DFT results

orthorhombic ZnTaN2 (#71) | r2SCAN | density 6.97 g/cm³ | energy above competing phases 200 meV/atom | cohesive energy 5.45 eV/atom
monoclinic LiFe4N4(011) surface (#11) | r2SCAN | surface energy 1.11 J/m²
MgHfPt2Sb2 (I-42d) | r²SCAN+rVV10 | shear modulus 58 GPa | Young's modulus 151 GPa
Fe13Si2 (P-1), (-211) surface | r2SCAN | work function 4.72 eV
trigonal FeHgSn2 (#164) | r2SCAN | largest atomic moment 2.69 μB | magnetisation 0.00 T | size of the spin polarisation at Fermi level 0.00 % | lead of parallel spins over the best other order -14 meV per magnetic atom
rhombohedral ordered Zr2Ta0.5Nb0.5N3 (#160) | r2SCAN | magnetic moment 0.00 μB per atom
orthorhombic zirconium fluoride(010) surface (#63) | r²SCAN+rVV10 | surface energy 0.18 J/m²
alpha-cristobalite germanium oxide | r2SCAN | bulk modulus 20 GPa; vs measured: GeO2 (tetragonal, P42/mnm): bulk modulus 259 GPa